| crystal | system | theory | remark | reaction barrier measured from the adsorbed initial state [eV] | ΔE‡ measured from the separated reactants [eV] | reverse barrier [eV] |
|---|---|---|---|---|---|---|
| a-SiO2 slab carrying 1.4 free OH per nm² of surface | etch step (*O)3Si(OH) + H2O(g) → (*O)2Si(OH)2 + *OH (H2O breaking the Si-O back bond, with a neighbouring group of the surface as the proton's relay), initial d(Si-O) = 1.62, 1.64, 1.64, 1.66 Å at the reacting Si, 1.64 Å bond broken, cell area 1.45 nm² | r²SCAN+rVV10 | this method missed its lab check on barriers; a higher saddle may lie on the way; one patch of a glass that a learned potential made; one site of one small amorphous model; other bonds change too; the barrier may be largely the molecule's release from another site; the surface is metastable, as it has a lower form | 2.09 | 0.99 | 2.05 |